Calculated properties

formula; system; functional; remark; result
MoCl5 adsorbed on Si0.5Ge0.5(100) with OH on the Si and H on the Ge of each dimer, on alternate sides of the row; adsorbed as the whole molecule, 0.82 per square nanometre; r2SCAN+rVV10; "not checked against measurements; the gap nearly closes, so it's sensitive to the cell and method; one random arrangement of the alloy"; adsorption energy (negative if bound) -1.56 eV
SiH2(NHtBu)2 adsorbed on bare hexagonal La2O3(0001); adsorbed as the whole molecule, 0.83 per square nanometre; HSE06-D3//r2SCAN+rVV10; not checked against measurements; adsorption energy (negative if bound) -2.29 eV
CH3OH on Ru(0001) with 1.9 preadsorbed MeCp ligands per nm²; cell cross-section 1.59 nm^2; RPBE//rev-vdW-DF2; the same calculation in rev-vdW-DF2 missed its lab check on clean surfaces; adsorption energy E_ads (negative = bound) 0.07 eV
GaMe3 adsorbed on hydroxylated monoclinic ZrO2(001), with 7.5 bridging OH per nm²; adsorbed as the whole molecule, 0.93 per square nanometre; rev-vdW-DF2//r2SCAN+rVV10; not checked against measurements; adsorption energy (negative if bound) -0.84 eV
Hf(NMe2)4 adsorbed on bare zinc-blende ZnS(110); adsorbed as the whole molecule, 0.82 per square nanometre; HSE06-D3//r2SCAN+rVV10; the same calculation in r2SCAN+rVV10 missed its lab check; adsorption energy (negative if bound) -2.15 eV
AlCl3 on the Al-terminated (110) surface of Al3Ta precovered with 5.7 I/nm²; cell cross-section 1.4 nm^2; optB88-vdW//rev-vdW-DF2; the same calculation in rev-vdW-DF2 missed its lab check on clean surfaces; adsorption energy E_ads (negative = bound) -1.25 eV
dicobalt hexacarbonyl tert-butylacetylene adsorbed on fluorinated bixbyite In2O3(111), with 3.4 bridging F per nm²; adsorbed as the whole molecule, 0.56 per square nanometre; ωB97M-V//r2SCAN+rVV10; not checked against measurements; adsorption energy (negative if bound) -1.17 eV
CH3OH adsorbed on Mo(110) precovered with 1.1 PhMe per nm²; cell cross-section 1.75 nm^2; rev-vdW-DF2; this method missed its lab check on clean surfaces; adsorption energy E_ads (negative = bound) -0.75 eV